First-principles data

At the r2SCAN with HSE06 band edges level, Ca_{In} in orthorhombic calcium indium sulfide (Cccm) shows an E(+/0) - E_VBM of 0.69 eV, an E_CBM - E(+/0) of 2.41 eV, an E(0/−) - E_VBM of 0.78 eV and an E_CBM - E(0/−) of 2.33 eV.
According to DD-RSH-CAM, Ga_{Nd} in huntite-type neodymium gallium borate (remark: 4f levels left out) has an E(0/2−) - E_VBM of 5.42 eV and an E_CBM - E(0/2−) of 3.12 eV.